First-principles data

The vacancy–vacancy complex (V<sub>N</sub>–V<sub>Ga</sub>) in wurtzite gallium mononitride (total magnetic moment 1 μB for q = -1 and 0 μB for q = -2) was studied in DD-r2SCAN + one-dimensional multiphonon theory with HSE06 coupling (remark: such values missed their lab check badly, and real capture can be far faster), where its direct multiphonon electron capture cross-section at room temperature, charge state -1 equals 1e-20 cm².